crystal, space group, method, result
GaSnSe, "R-3m, no. 166", r2SCAN+rVV10, product of resistivity and electron mean free path along the least favourable axis 118 ×10⁻¹⁶ Ω m²
NaAgPdCl6, "P42nm, no. 102", r²SCAN, energy spacing of the two uppermost valence bands 0.00 eV
La6CuIn2, "P-62m, no. 189", r²SCAN, G 16.9 GPa; Young's modulus of elasticity 43.8 GPa; Poisson coefficient 0.30; ρ_calc 6.49 g cm⁻³; B 35.4 GPa; universal anisotropy index A^U 0.25
Ca3ScTe4, "Cmmm, no. 65", r2SCAN+rVV10, mean Ca Bader volume 14.5 Å^3; mean Sc Bader volume 13.3 Å^3; mean Te Bader volume 45.5 Å^3
V2MoMn3, "P4/mmm, no. 123", r²SCAN, σ_abs/V for a small spherical nanoparticle in water at λ = 400–700 nm 9.9 μm²/μm³; σ_abs/V for a small spherical nanoparticle in water at λ = 700–1350 nm 5.3 μm²/μm³
SiH3F (monofluorosilane), "P21/c, no. 14", r2SCAN+rVV10, m*_DOS (electrons) 1.4 m0; conduction-band effective DOS at 300 K 4.1e+19 per cm³; energy difference between the first and second conduction bands 0.58 eV; effective hole mass 4.9 m0; density of states effective mass of holes 5.9 m0; N_v at 300 K 3.6e+20 per cm³
Ag2ZnSnTe4, "I-4, no. 82", GW (G0W0@r2SCAN), Z_VBM 0.73; renormalisation factor Z at the conduction-band minimum 0.75
Y4BiSe2, "Cmcm, no. 63", r2SCAN+rVV10, CIE 1976 lightness 70; a* coordinate in CIELAB color space -1; b* coordinate in CIELAB colour space 12; C* (CIELAB color) 12
Sc6CoRh2, "Fmmm, no. 69", r²SCAN, Sc 3d contribution to N(E_F) in states per eV per Sc atom 0.75; Co 3d contribution to N(E_F) in states per eV per Co atom 0.10; Rh 4d contribution to N(E_F) in states per eV per Rh atom 0.14
SrCa2TeO6, "P21/c, no. 14", r²SCAN, hull distance 61 meV atom⁻¹; cohesive energy 5.09 eV per atom; ρ_calc 4.69 g cm⁻³; heat of formation with spin-orbit effects included -2.551 eV per atom
SrNiZnGe2, "I-4m2, no. 119", r²SCAN, elastic constant C11 153 GPa; elastic constant C12 34.4 GPa; elastic constant C13 51.9 GPa; elastic constant C33 126 GPa; elastic constant C44 45.8 GPa; elastic constant C66 35.7 GPa
NaBa2Nb5O15, P4bm, r²SCAN, m*_DOS (electrons) 4.0 m0; conduction-band effective DOS at 300 K 2e+20 per cm³; energy difference between the first and second conduction bands 0.04 eV; effective hole mass 2.6 m0; density of states effective mass of holes 7.1 m0; N_v at 300 K 4.8e+20 per cm³
K2CeI6, R-3, r2SCAN+rVV10, formation energy -1.47 eV per atom
Pd2PtSn4, C2/m, r²SCAN, bulk modulus K 96 GPa
Rb2Cr2O(AsO4)2, "Pnma, no. 62", r2SCAN+U, hull distance 0.0 meV atom⁻¹; ρ_calc 4.19 g cm⁻³
Sr2AgSn3, "Cm, no. 8", r²SCAN, unscreened Drude plasma frequency ħω_p 3.02 eV; lowest principal unscreened plasma frequency 1.97 eV; ħω of the lowest plasmon 11.82 eV; solar energy absorption of an opaque layer 44 %; daylight transmittance of a 10 nm film 21 %; hyperbolic bandwidth 0.00 eV
HfGa2Al8, Immm, r²SCAN, elastic constant C11 130 GPa; elastic constant C12 62.6 GPa; elastic constant C13 59.2 GPa; elastic constant C22 126 GPa; elastic constant C23 76.1 GPa; elastic constant C33 146 GPa
Ca2MgIn6, "P-3m1, no. 164", r²SCAN, G 14.4 GPa; Young's modulus of elasticity 38.9 GPa; Poisson coefficient 0.35; ρ_calc 5.54 g cm⁻³; B 43.7 GPa; universal anisotropy index A^U 0.24
BaMgZnIn2, "I-4m2, no. 119", r²SCAN, σ_abs/V for a small spherical nanoparticle in water at λ = 400–700 nm 17 μm²/μm³; σ_abs/V for a small spherical nanoparticle in water at λ = 700–1350 nm 7.1 μm²/μm³
C12H12N2O2S, "P-1, no. 2", r2SCAN+rVV10, linear pressure coefficient of E_g -34.7 meV/GPa; calculated band-gap deformation potential dE_g/d ln V 0.37 eV; calculated direct-gap volume deformation potential a_V 0.45 eV; B 10.6 GPa
ScAgAu4, C2/m, r²SCAN, average Sc Bader charge 1.73 e; average Ag Bader charge 0.19 e; average Au Bader charge -0.48 e
NaTiVF6, "C2/c, no. 15", r2SCAN+U shifted to the HSE06 gap, absorption threshold for vertical transitions at α = 1 μm⁻¹ 3.39 eV; calculated absorption edge offset above E_g 0.61 eV; absorption threshold for vertical transitions at α = 10 μm⁻¹ 3.44 eV; direct-transition absorption coefficient α(589 nm) 0.00 per μm; ideal solar cell efficiency for a 0.5 μm thick absorber with direct absorption only 0.7 %
Ba4InBi8, "Pmm2, no. 25", r2SCAN+rVV10, mean Ba Bader volume 29.4 Å^3; mean In Bader volume 28.2 Å^3; mean Bi Bader volume 41.0 Å^3
Ho3Mn3Ga2Si, "P-62m, no. 189", r²SCAN, DOS at the Fermi level 0.46 per eV per atom